DFT results

Si(100)-2×1 with the dangling bond of every dimer atom saturated by one F, etch step (*Si)2SiF2 + Br2(g) → (*Si)SiBrF2 + *SiBr (Br2 breaking the Si-Si back bond; once the site has reacted with 1 F2), 1.18 nm² supercell
functional: RPBE//r²SCAN+rVV10
remark: r2SCAN+rVV10 missed its lab check on barriers; a lower path may exist
E$_{act}$ (adsorbed reactants → TS): 0.81 eV
ΔE$_{TS}$ vs. isolated reactants: 1.00 eV
backward activation energy E$_{a}$,b: 1.01 eV
ΔE‡_overall (maximum of E$_{j}$ − E$_{i}$ with state j after state i): 1.00 eV

SiO$_{2}$(101) surface in the α-cristobalite phase with a silanol number of 4.9 OH/nm² (single silanols), etch step (*CH2)SiF3 + HCl(g) → *CH3 + SiClF3(g) (HCl breaking the last Si-C back bond), 1.63 nm² supercell
functional: HSE06-D3(BJ)//r²SCAN+rVV10
remark: r2SCAN+rVV10 missed its lab check on barriers
E$_{act}$ (adsorbed reactants → TS): 2.18 eV
ΔE$_{TS}$ vs. isolated reactants: 1.71 eV
E(TS) − E(adsorbed products): 2.40 eV

β-Si$_{3}$N$_{4}$(10$\bar{1}$0) with NH$_{2}$ and NH coverages of 4.5 and 4.5 nm⁻², etch step (*N)2Si(OH)2 + H2O(g) → (*N)Si(OH)3 + *NH (H2O breaking the Si-N back bond; once the site has reacted with 1 H2O), 1.32 nm² supercell
functional: HSE06-D3(BJ)//r²SCAN+rVV10
remark: r2SCAN+rVV10 missed its lab check on barriers; a lower path may exist
E$_{act}$ (adsorbed reactants → TS): 2.42 eV
ΔE$_{TS}$ vs. isolated reactants: 1.80 eV
backward activation energy E$_{a}$,b: 1.97 eV

H-covered Ge(110) with one adatom bound to each topmost Ge, etch step (*Ge)(*GeH)2Ge(CH3) + H2O(g) → (*Ge)(*GeH)Ge(CH3)(OH) + *GeH2 (H2O breaking the Ge-Ge chain bond), 1.36 nm² supercell
functional: RPBE//r²SCAN+rVV10
remark: r2SCAN+rVV10 missed its lab check on barriers; a higher saddle may lie on the way; the saddle covers only part of the step
E$_{act}$ (adsorbed reactants → TS): 2.72 eV
ΔE$_{TS}$ vs. isolated reactants: 2.72 eV
backward activation energy E$_{a}$,b: 0.71 eV

bare p(2×2)-reconstructed Si$_{0.5}$Ge$_{0.5}$(100) with buckled dimers, etch step (*Ge)(*GeCl)(*Si)SiCl → the surface without it + SiCl2(g) (SiCl2 leaving, with its neighbour's Cl; once the site has reacted with 1 Cl2), 1.22 nm² supercell
functional: r²SCAN+rVV10
remark: this method missed its lab check on barriers; for the first to leave a perfect terrace; one random arrangement of the alloy; the products lie above the transition state; the saddle covers only part of the step
activation energy: 1.61 eV
overall barrier height (greatest energy of any state above any preceding one, desorption steps included): 4.42 eV